The (001) surface of TiHf₂C₂ (C2/m, No. 12) (5.9-Å-thick slab) was studied in HSE06, where its density of states within about 0.2 eV of the Fermi level equals 0.329 states/eV per atom.

Mn₂TiO₆ (P3̄1m, No. 162) was studied in r²SCAN (remark: not the ground state), where its volume equals 9 Å³/atom.

Within MACE-MPA-0 (machine-learned potential), magnesium replacing iron (Mg_Fe) (next to 8 Fe) in D03 GaFe₃ (1 out of 24) is found to have a substitution energy of 0.9 eV.

The neutral sulfur vacancy (V_S) in LiCNS (Pnma, No. 62) (32-atom cell, chemical potentials of the pure elements) was studied in HSE06 (remark: doubtful: it includes the strain energy of another functional's geometry), where its formation energy equals 1.2 eV.

The (010) surface of TlF (Pmmn) (17.8 Å film) was studied in PBEsol, where its surface energy equals 0.2 J/m2.

Within HSE06, Ca substituting for Mg in Mg2C3 (C2/m) (1 in 24) (remark: doubtful: it includes the strain energy of another functional's geometry) is found to have a substitution energy of -0.5 eV.

Within r²SCAN, Pt₃BSi₈P₆ (P1, No. 1) (near configuration) is found to have a lattice constant a of 8.332 Å, a lattice constant b of 9.119 Å, a lattice constant c of 9.488 Å and a shortest distance between the two B atoms of 3.180 Å.

Within r²SCAN+rVV10, nickel replacing indium (Ni_In) in CuAu-ordered copper indium sulfide (1 out of 8) (remark: doubtful: the moment doesn't fit the electron count, so bands are partly filled on this k-mesh) is found to have a net spin moment of the cell of 2.806 μB and a largest spin moment on one atom of 1.336 μB.